Simulation summary

tetragonal Cr1 Ge1 O6 Sn1 (P4_2nm, #102) by r2SCAN+U => T_Curie 11 K, TMF 18 K, Curie–Weiss temperature 18 K, magnon band width 14 meV, spin-wave stiffness coefficient 8.4 meV Å², exchange stiffness constant 0.07 pJ/m
NiMnF6 (R-3) by r2SCAN+U => T_Curie 45 K, TMF 63 K, Curie–Weiss temperature 60 K, magnon band width 27 meV, spin-wave stiffness coefficient 26 meV Å², exchange stiffness constant 0.58 pJ/m [lab value: Curie temperature = 39 K (ordered VF3 type), Curie-Weiss temperature = 44 K (LiSbF6 type)]